Computed values

Crystal  Case  Theory  Remark  Result
gas-phase dissociative electron attachment e⁻ + PCl2(OiPr) → PCl(OiPr)⁻ + Cl  -  B2GP-PLYP-D3(BJ)//ωB97X-D3(BJ)  not checked against measurements  thermochemical onset at 0 K 2.50 eV
MoNF4(ad) → MoNF3(ad) + F(ad) on β-Mo2N(001) (Mo/N-terminated)  -  RPBE//rev-vdW-DF2  the barrier may be too low, as DFT didn't follow the whole path  intrinsic activation energy of the surface step, from the adsorbed reactant 0.24 eV
the aqueous cleavage of the Si-F bond of Si(OH)3-F by water (helped by F⁻)  3 further explicit waters, etchant at 1 mol/L, associative path  DLPNO-CCSD(T)/CBS//B3LYP-D4 plus ωB97M-V/SMD solvation  this method missed its lab check; the vibrations don't confirm a saddle  ΔG of TS2 vs. separated reactants (H transfer, 25 °C) 36.7 kJ/mol
amorphous SiO2 with a surface OH density of 4.1 nm⁻²  etch step (*O)2SiF2 + HCOOH(g) → (*O)SiF2(OCHO) + *OH (HCOOH breaking the Si-O back bond; once the site has reacted with 1 HF), at the silicon atom that originally has 1.57 and 1.58 Å Si-F bonds and 1.60 and 1.61 Å Si-O bonds, losing the 1.61 Å bond, 1.45 nm² per cell  r²SCAN+rVV10  one patch of a glass that a learned potential made; one site of one small amorphous model; the surface is metastable, as it has a lower form; charges from the smooth valence density  combined Bader charge at the saddle point of the atoms originally in the gas phase -0.09 e; Σq_Bader (gas-derived atoms, products adsorbed) -0.12 e
adsorbate-free Si0.5Ge0.5(100) with p(2×2) dimer buckling  one impact of a neutral 25 eV Ar atom, incident along the normal, aimed at a point 0.1 Å from the middle of the widest gap between the top atoms, on a line that passes 0.51 Å from Ge 2.9 Å below the top and 1.52 Å from Ge 4.3 Å below the top, slab at 0 K  r²SCAN molecular dynamics  one trajectory, not a mean  end-of-run kinetic energy of the non-escaping atoms at t = 527 fs 4.39 eV; ΔE_pot at end of run (527 fs) 7.15 eV; energy lost to the surrounding solid (modeled as damping) by the end of the simulation at 527 fs 6.90 eV
amorphous InGaZnO4  In atom (neighbours O at 2.07, 2.10, 2.13, 2.20, 2.28 and 2.62 Å; nearest metal Zn at 3.02 Å; 5.27 Å from the defect) at an O vacancy (charge +1; the missing O was bonded to 1 In, 1 Ga and 1 Zn; nearest metals Zn at 1.9 Å, Ga at 2.0 Å, In at 2.6 Å, Ga at 2.6 Å and In at 2.9 Å)  r²SCAN  not checked against measurements; a learned potential made the glass; it may ionize in a larger cell; this method's Ga and In couplings were 30 to 70% too small in two measured radicals; the isotropic part lacks core polarization; this form is never the stable one in HSE06  ¹¹⁵In isotropic hyperfine coupling constant 154 MHz; smallest-magnitude principal value of the ¹¹⁵In hyperfine tensor 152 MHz; middle eigenvalue of the In-115 hyperfine matrix (ordered by magnitude) 152 MHz; principal ¹¹⁵In hyperfine coupling constant of greatest magnitude 160 MHz
electron-impact cracking of TaHF2 gas to TaHF⁺ + F + 2e⁻  -  ωB97M-V//ωB97X-D3(BJ)  not checked against measurements; a ground state's spin is unsure  thermochemical onset at 0 K 14.45 eV
bixbyite indium(III) oxide  Si_i diffusion, path: the lowest for long-range travel, charge +4  r²SCAN  not checked against measurements  activation barrier for hopping 2.35 eV; activation volume for migration (positive when the barrier increases with pressure) -6.7 Å3; minimum ∂Em/∂ε_biax over orientations, (001) plane, tensile strain positive -64 meV/%; strain derivative of the migration barrier for biaxial strain in the (001) plane (tensile positive), maximum over orientations 168 meV/%; (∂Em/∂ε)_min over orientations, uniaxial stress along [110], tension positive -39 meV/%; largest (most positive) strain coefficient of the migration energy among orientations, under uniaxial tension along [110] 154 meV/%